Compound; Symmetry; Functional; Hole effective mass (harmonic mean over directions) [m₀]
Zn3Cd3S5Se; #156; DFT (LDA); 0.378